First-principles data

Task: estimate the r²SCAN result for rhombohedral YHfZn₁₇ in R3m.
Answer: states at the Fermi level 0.18 per eV per atom

Task: estimate the r2SCAN+rVV10 result for orthorhombic La₂AuGaSe₅ in Cmc2₁.
Answer: electron density of states mass 0.23 m_e, effective density of conduction states at 300 K 2.8e+18 per cm³, distance to the next conduction band 0.71 eV, hole mass 0.98 m_e, hole density of states mass 1.1 m_e and effective density of valence states at 300 K 2.8e+19 per cm³

Task: estimate the r²SCAN result for orthorhombic MnFeAlSi in Pmmm.
Answer: interband ε2 (3 eV) 16 and interband ε2 (5 eV) 11

Q: What does r²SCAN give for Gd(TeO3)F in P21/m?
A: The electron effective mass is 1.50 electron masses.

Task: estimate the r²SCAN result for CsP3O8 in P-3.
Answer: electrons per atom (filled shells, Cs 5p) 6.0, band centre from the valence band top (filled shells, Cs 5p) -5.30 eV, electrons per atom (filled shells, P 3p) 1.1, band centre from the valence band top (filled shells, P 3p) -6.78 eV, electrons per atom (filled shells, O 2p) 5.0 and band centre from the valence band top (filled shells, O 2p) -3.03 eV

Task: estimate the r²SCAN result for orthorhombic Ti₃NbIn₂ in Cmmm.
Answer: unscreened plasma energy of free electrons 1.96 eV, least unscreened plasma energy over polarisations 1.78 eV, lowest plasmon 14.72 eV, sunlight absorbed by an opaque piece 43 %, daylight through a 10 nm film 21 % and width of hyperbolic range 0.00 eV

Q: What does r²SCAN give for Zr3NiPt2Zn2Al in Amm2?
A: The elastic constant (C11) is 183 GPa, the elastic constant (C12) is 136 GPa, the elastic constant (C13) is 138 GPa, the elastic constant (C22) is 231 GPa, the elastic constant (C23) is 108 GPa and the elastic constant (C33) is 226 GPa.

Q: What does r2SCAN+U give for Rb3AgNi2F9 in C2/m?
A: The mean Bader charge (Rb) is 0.91 e, the mean Bader charge (Ag) is 1.21 e, the mean Bader charge (Ni) is 1.51 e and the mean Bader charge (F) is -0.77 e.